1. Co₈HfZr₃ in R3m: r²SCAN volume scaling exponent of the magnetic moment 1.72, K 170 GPa
2. As₄CaFe₄Rb in P4/mmm: r²SCAN volume scaling exponent of the magnetic moment 0.47, K 45.7 GPa
3. Ga₃TiV₂ in Cmmm: r²SCAN volume scaling exponent of the magnetic moment 2.35, K 121 GPa
4. Nb₆SnV in Pm3̄: r²SCAN volume scaling exponent of the magnetic moment 4.33, K 170 GPa
5. Mn₂S₄V in P1̄: r²SCAN volume scaling exponent of the magnetic moment 0.44, K 62.8 GPa
6. ScCoRhGa in F-43m: r²SCAN volume scaling exponent of the magnetic moment 4.81, K 142 GPa
7. Y6CoS5 in C2/m: r²SCAN volume scaling exponent of the magnetic moment 0.57, K 81.4 GPa
8. GaIrMnO₆ in C2/c: r2SCAN+U volume scaling exponent of the magnetic moment 0.98, K 133 GPa
9. Al₂FeRh₃ in P4/mmm: r²SCAN volume scaling exponent of the magnetic moment 0.39, K 214 GPa
10. La₁₀Sb₃Si₃ in P6̄2m: r²SCAN volume scaling exponent of the magnetic moment 2.27, K 52.2 GPa
11. CCo₂ in Pnnm: r²SCAN volume scaling exponent of the magnetic moment 3.28, K 244 GPa
12. AsGa₂Sr₅ in I4/mcm: r²SCAN volume scaling exponent of the magnetic moment -0.14, K 29.2 GPa